Calculations on tetragonal HfZrIr₄Zn₂ (I4̄m2) with MACE-MPA-0 (machine-learned potential) yield a mean atomic volume of 15.7 Å3/atom.

Calculations on Cu4Ge2Se5S (P1) with SevenNet-0+D3(BJ) (machine-learned potential) yield a mean atomic volume of 20.7 Å3/atom.